* rhombohedral AuBi<sub>2</sub>Te (R-3m), neutral Au<sub>Bi</sub> defect, 28-atom cell, from the pure elements: DFT-r2SCAN (remark: doubtful) defect formation energy 0.2 eV